crystal	symmetry	method	modulus of rigidity (G) [GPa]	Young's modulus of elasticity [GPa]
wurtzite HgS	P6_3mc	r2SCAN+rVV10	13	37
YMg3Ni	P2_1/m	r2SCAN+rVV10	22	57